## amorphous Si3N4 with 4.3 NH2 and 4.3 NH per 100 Å² of surface, reaction N-H* + Ru(EtCp)(NC4H4) → N-Ru(EtCp)* + pyrrole (Ru(EtCp)(NC4H4) = (ethylcyclopentadienyl)(pyrrolyl)ruthenium) at a full inhibitor layer of acetic acid (bound by AcOH + NH2* → C2H3O2* + NH3; 4.3 per nm²), surface cell area 1.16 nm²
ωB97M-V//r2SCAN+rVV10 results
remark: not checked against measurements; its edge-sharing tetrahedra may be unusually reactive; one patch of a glass that a learned potential made; the slab has a lower form
transition-state energy relative to the separated reactants: 1.46 eV
barrier height measured from the adsorbed state: 2.45 eV
change in transition-state energy due to the inhibitor (inhibited − uninhibited, most favorable site on each): 0.98 eV
reaction energy with the products still adsorbed, referenced to the separated reactants: 0.74 eV
reaction energy between isolated reactants and isolated products: 2.03 eV

## amorphous SiO2 with 4.1 OH per 100 Å² of surface, reaction O-[C4H12NSi]* + RuCp2 → O-Ru(C5H5)* + [C4H12NSi]C5H5 (RuCp2 = bis(cyclopentadienyl)ruthenium) at a full inhibitor layer of bis(dimethylamino)dimethylsilane (bound by SiMe2(NMe2)2 + H* → SiC4H12N* + C2H7N; 2.1 per nm²), surface cell area 1.45 nm²
rev-vdW-DF2//r2SCAN+rVV10 results
remark: not checked against measurements; a higher saddle may lie on the way; from a constrained structure, not a true saddle; one patch of a glass that a learned potential made; the slab has a lower form
transition-state energy relative to the separated reactants: 3.55 eV
barrier height measured from the adsorbed state: 4.24 eV